According to transition-state theory on optB88-vdW//r²SCAN+rVV10, the reaction O-H* + Ru(tmm)(CO)3 → O-Ru(CO)3(tmm·H)* (Ru(tmm)(CO)3 = tricarbonyl(trimethylenemethane)ruthenium) at a full inhibitor layer of bis(dimethylamino)dimethylsilane (bound by SiMe2(NMe2)2 + H* → SiC4H12N* + C2H7N; 1.4 per nm²) on Cu2O(100) with 5.6 bridging OH per 100 Å² (model for the native oxide on copper) (1.43 nm² periodic slab, gas held at 10 Pa) (remark: not checked against measurements; the product can fall back, so it assumes a further step that takes 1 s; with estimated vibrations) has a log10(r_net / s⁻¹) per site at 150 °C, competing reactions neglected of -15.6, a log10(r_net / s⁻¹) per site at 250 °C, competing reactions neglected of -15.3 and a log10(r_net / s⁻¹) per site at 350 °C, competing reactions neglected of -15.0.
According to HSE06, a missing O atom near the SiO2-on-Si3N4 interface (site in the amorphous Si3N4 film, 0.4 Å off interface 2, CN = 2 (Si)) (remark: one site in one model; this method missed its lab check) has a Fermi-contact term A_iso for Si-29, atom of highest spin density, q = +1 of -369.8 MHz.
At the CCSD(T)//PBE0-D3(BJ) level, the gas-phase reaction ZnH(NEtMe) → ZnH(NHMe) + C2H4 (remark: not checked against measurements) shows a molar enthalpy of reaction, Δ_rH_m, at 298 K of 83.4 kJ/mol.
According to r²SCAN+rVV10, wurtzite Al0.83Sc0.17N with Gd on 8.33% of the cation sites (stress-free, one quasi-random Al36Sc8Gd4N48 cell, single domain) has a clamped-ion term e33^(0) of -0.52 C/m², an e33^int of 2.60 C/m² and an elastic stiffness coefficient C33, clamped-ion contribution of 386 GPa.
At the ωB97M-V/SMD//B3LYP-D4 level, the H3O⁺-assisted cleavage of the Si–N bond of Si(NH2)2(OH)-NHSiH3 (a Si3N4 model cluster) by HF in water (1 M pre-complexed etchant, +3 explicit H2O, associative route) (remark: this method missed its lab check) shows an electronic energy of the reactant complex relative to the isolated reactants of -102.0 kJ/mol, an electronic energy change from the isolated reactants to the first TS (silicon–fluorine bond formation and hydrogen transfer) of -83.2 kJ/mol, an electronic energy of intermediate 1 (adduct) referenced to the infinitely separated reactants of -143.9 kJ/mol, an electronic energy of TS2 (2 H transfers) relative to the separated reactants of -142.9 kJ/mol, an electronic energy of the second intermediate (adduct) relative to the isolated reactants of -198.5 kJ/mol and a relative electronic energy of TS3 (Si–O bond forming, separated reactants = 0) of -162.8 kJ/mol.
According to ωB97M-V//ωB97X-D3(BJ), the gas-phase dissociation HfCpBr2⁻ → HfCpBr⁻ + Br (remark: not checked against measurements; a ground state's spin is unsure) has a 0 K dissociation energy of 4.61 eV.
At the scalar-relativistic ωB97M-V level, a pair of neutral Mo and Tl atoms in vacuum (collision: head-on, energy: CM frame, electronic state: lowest found) (remark: not checked against measurements; lacks spin-orbit coupling, which matters here) shows a distance of closest approach r0 at E = 1 eV of 2.263 Å, a distance of closest approach r0 at E = 3 eV of 2.093 Å, a distance of closest approach r0 at E = 10 eV of 1.827 Å, a distance of closest approach r0 at E = 30 eV of 1.558 Å and a distance of closest approach r0 at E = 100 eV of 1.248 Å.
According to r²SCAN, the Va_Mg–H_i complex in rocksalt magnesia (charge -1, C4v symmetry, local vibrational mode: the highest of 2, mainly a stretch of O-H) has a harmonic frequency shift on replacing the defect's hydrogen with deuterium of -945.1 cm^-1, a H/D wavenumber ratio in the harmonic approximation on deuteration of the defect of 1.374 and a ¹⁶O → ¹⁸O isotope shift of the harmonic frequency for an O atom 0.98 Å from the defect H atom of -11.1 cm^-1.